First-principles data

At the r2SCAN with HSE06 band edges level, Zn on Sn's site in BaZn3Sn4O12 (space group Im-3) (in the growth that favours it most) shows an E_form (EF at midgap) of 2.89 eV. According to r2SCAN+rVV10 with HSE06 band edges, a gallium antisite on the mercury site in HgGa4As4Se (space group R3m, rhombohedral) (in the growth that favours it most) has an E_form (EF at midgap) of -0.04 eV.